Simulation summary

| formula | symmetry | system | experiment | functional | remark | result |
|---|---|---|---|---|---|---|
| ferrite (Fe) | - | (110) slab, 4.0 Å film | - | PBE | - | mean nearest-neighbour distance 2.435 Å; separation of the film's two opposite outermost atomic planes 1.977 Å; shortest interatomic distance d_min 2.435 Å |
| MgNi2Sn | #225 | - | - | PBE | - | formation energy -0.3 eV/atom |
| Cd2SiGeAs4 | I-4 | - | - | PBEsol | - | computed band gap 0.1 eV |
| BiSb3Se2Te4 | #8 | nanosheet, 1 layer | - | PBE+D3(BJ) | - | computed band gap 0.7 eV |
| Mg4Cd3O7 | C2/m | - | - | r2SCAN+rVV10 | - | CBM effective mass 0.27 mₑ |
| beta-Ga2O3 | C2/m | - | a = 4.982, c = 13.433 Å (298 K, on the paper's own axes), density = 5.863 g/cm³ (β) | PBE | - | unit cell dimension a 12.46 Å; unit-cell edge length b 3.083 Å; c lattice constant 5.878 Å; crystallographic density D_x 5.677 g/cm^3; mean nearest-neighbour distance 1.888 Å; lattice angle β of the conventional cell 103.7 ° |
| Bi3SbSeTe5 | P1 | Sn substituting for Bi (next to 1 Se and 5 Te), 1 in 9 | - | PBE+D3(BJ) | doubtful | ΔE_sub 0.0 eV |
| LiH | Fm-3m | (110) surface, 14.2 Å film | - | r2SCAN | - | E_vac − E_CBM 1.0 eV |
| ScGeSbTe4 | R3m | neutral Te vacancy (next to 3 Sb and 3 Sc), 28-atom cell | - | r2SCAN+rVV10 | - | average outward relaxation of the first-neighbor shell around the defect -0.049 Å; largest atomic shift in the host crystal 0.231 Å |
| Ta2NbGe6(001) surface | #21 | 13.6 Å film | - | PBEsol | - | electron work function 4.5 eV |
| GeSi5N8 | #6 | C-on-N substitution (site 6 of 8), 1 in 24 | - | PBE+D3(BJ) | - | net magnetic moment of the simulation cell (spin only) 1 μ_B; maximum local spin moment 0.355 μ_B |
| WMoSTe3 | P3m1 | neutral Mo-on-S antisite, 24-atom cell, from the pure elements | - | rev-vdW-DF2 | - | defect formation energy 5.1 eV |
| cubic RbBH4(001) surface | #216 | 13.9 Å film | - | PBE | - | E_vac − E_CBM 0.9 eV |
| In2AlNP2 | #156 | - | - | RPBE | doubtful: it includes the strain energy of another functional's geometry | formation energy -0.1 eV/atom |
| WMoSi4 | - | (100) surface slab, about 8 Å thick ({001} on the underlying tetragonal axes), with Al for the outermost Si | - | PBE | - | D(E) averaged from about 0.2 eV below to about 0.2 eV above E_F 0.776 states/eV per atom |
| wurtzite GaN(10-10) surface | - | 8.4 Å film | - | RPBE+D3 | doubtful: it includes the strain energy of another functional's geometry | E_surf 1.7 J m-2 |